Simulation summary

formula & symmetry & system & theory & remark & result \\
\hline
interstitial H in non-crystalline Ga-Zn oxide of metal ratio Ga:Zn = 1:5 & - & - & DD-PBE0 & a learned potential made the glass; not checked against measurements & sample-to-sample standard deviation of the transition level ε(+1/-1) between the lowest-energy sites of the respective charge states, with only the hydride counted at q = -1 0.17 eV \\
the gas-phase ion-pair formation e⁻ + SiH2(NEt2)2 → SiH2(NEt2)⁻ + NEt2⁺ (rearranged) + e⁻ & - & - & ωB97M-V//ωB97X-D3(BJ) & not checked against measurements & thermochemical threshold E_th(0 K) 7.91 eV \\
isolated system of one neutral carbon atom and one neutral silicon atom & - & lowest electronic state found, spin-unrestricted & scalar-relativistic r2SCAN & - & twice the total spin projection (2S_z) at 0.3 Å 0.00; twice the total spin projection (2S_z) at 0.35 Å 0.00; twice the total spin projection (2S_z) at 0.4 Å 0.00; twice the total spin projection (2S_z) at 0.45 Å 0.00; twice the total spin projection (2S_z) at 0.5 Å 0.00; twice the total spin projection (2S_z) at 0.6 Å 0.00 \\
Pca2₁ HfO2 with Ce on 12.5% of the cation sites, clustered on neighbouring sites & - & stress-free, Hf28Ce4O64 cell, lowest unconstrained path found for polarization reversal in 32 formula units & r2SCAN+rVV10 & not checked against measurements; its saddle is one of uniform reversal & ferroelectric switching barrier 55.6 meV per formula unit \\
dissociation of adsorbed NHN into adsorbed N2 and H on Ir(211) & - & - & optB88-vdW//rev-vdW-DF2 & not checked against measurements & ΔE_rxn (species adsorbed separately) -0.96 eV \\
reaction Ru(cymene)(chd)* → Ru(cyclo[C(C(CH3)2)CHCHC(CH3)CHCH])(chd)* + H* on Ru(0001) precovered with 5.0 H per nm² & - & 1.59 nm² cell, chd: 1,3-cyclohexadiene, cymene: p-cymene & rev-vdW-DF2 & the search may have missed a lower arrangement of the layer & C-H bond length in the transition state (breaking bond) 1.48 Å; transition-state imaginary-mode wavenumber with immobile slab atoms, sign dropped 830 1/cm; net Bader charge of the adsorbate at the transition state -0.20 e; ΔE_ZPE‡ for the forward reaction -0.13 eV \\
polar orthorhombic (Pca21) ZrO2 with Sc on 6.25% of the cation sites and compensating vacancies on 1.56% of the O sites & - & (001) film at 0% biaxial strain, one quasi-random Zr30Sc2O63 cell, uniform polarization reversal with the polar and spacer layers swapping roles & r2SCAN+rVV10 & - & average displacement of the anions with respect to the cations 0.537 Å; effective charge per anion over the polarization reversal path -1.97 e \\
(Al, F) co-doped rutile TiO2 with 1 Al replacing Ti and 1 F replacing O in 8 formula units & - & lowest arrangement found, (110) film clamped to the lattice of MoO2, space group P1 & PBEsol & not checked against measurements & frequency of the lowest optical mode at Γ in the 24-atom cell without LO-TO splitting 82 1/cm; maximum zone-center optical frequency ω_max for the 24-atom cell excluding LO-TO splitting 813 1/cm \\
amorphous indium-zinc oxide (1:3 In:Zn) & - & Zn atom (neighbours O at 1.93, 1.96, 2.16 and 2.30 Å; H at 1.63 Å; nearest metal Zn at 2.55 Å; 1.63 Å from the defect) at interstitial H (charge -1; as H on metal; nearest metals Zn at 1.6 Å, Zn at 1.8 Å, Zn at 1.8 Å, Zn at 2.5 Å and Zn at 3.3 Å) & HSE06 ΔSCF on r2SCAN geometries & not checked against measurements; a learned potential made the glass; usually not the lowest form at this charge; without the cell's charged background, about 0.2 eV higher per unit of positive charge & E_B(Zn 2p) − ⟨E_B(Zn 2p, defect-free film)⟩ 0.01 eV \\
aniline adsorbed on bare W(110) & - & coverage 0.88 per nm², intact & rev-vdW-DF2 & the same calculation in r2SCAN+rVV10 missed its lab check & binding energy to the surface (negative if bound) -3.24 eV \\
hydroxylated monoclinic-phase ZrO2 (-111), bridging OH site density 4.5 per nm² & - & reaction O-Zr(NEtMe)3* + H2O → O-Zr(NEtMe)2(OH)* + HNEtMe (co-reactant's ligand exchange; following O-H* + Zr(NEtMe)4 → O-Zr(NEtMe)3* + HNEtMe; the grafted Zr is bonded to two O of the surface), 1.33 nm² cell & transition-state theory on RPBE//r2SCAN+rVV10 & r2SCAN+rVV10 missed its lab check on barriers; the barrier may be largely the molecule's release from another site & log10 of the surface reaction rate constant in s⁻¹, starting from the adsorbed state, at 400 °C 8.5 \\
reaction CH2FCHF2(g) + e⁻ → CHF2⁻(g) + CH2F⁺(g) + e⁻ & - & parent molecule: 1,1,2-trifluoroethane & B2GP-PLYP-D3(BJ)//ωB97X-D3(BJ) & not checked against measurements & thermochemical threshold E_th(0 K) 12.30 eV \\
a free-standing (111) film of 5 cation layers cut from rhombohedral (R3) HfO2 & - & indexed on a 5.1 × 5.1 × 5.1 Å cell, with 4 H2O taken up on each face per 44 Å² cell, faces named by its polarization as cut & r2SCAN+rVV10 & not checked against measurements; the film left that phase as it relaxed, and what it became depends on the search & ECN of cation layer 1 from the P+ surface 6.1; ECN of cation layer 2 from the P+ surface 6.1; ECN of cation layer 3 from the P+ surface 6.2; ECN of cation layer 4 from the P+ surface 6.2; ECN of cation layer 5 from the P+ surface 6.1 \\
AbA BcB CbC BaB polytype of 4-layer WS2 & - & sites lettered from the bottom, anions in capitals & rev-vdW-DF2 with spin-orbit coupling & not checked against measurements & contribution of layer 1 from the bottom to the conduction band minimum 41 %; contribution of layer 2 from the bottom to the conduction band minimum 45 %; contribution of layer 3 from the bottom to the conduction band minimum 12 %; contribution of layer 4 from the bottom to the conduction band minimum 2 % \\
D022 TaPd3 & I4/mmm & r2SCAN structure & r2SCAN + Boltzmann transport with a constant mean free path & this method missed its lab check & 295 K ordinary Hall coeff. (low field, B along a, − for electrons, + for holes) 2.19 ×10⁻¹⁰ m³/C; normal Hall coefficient at 295 K in a weak magnetic field parallel to c (negative for n-type conduction) 1.63 ×10⁻¹⁰ m³/C; ordinary R_H at 295 K (low-field limit, directional average, negative if electron-like) 2.00 ×10⁻¹⁰ m³/C \\
C penetration TS at NbSi2(10-12) (Si-terminated) & - & 1.0 C atoms/nm², between its most stable site on the surface and that up to 2.15 Å deep & rev-vdW-DF2 & - & maximum host-atom displacement Δr_max 1.02 Å; host-lattice distortion energy E_dist 1.31 eV \\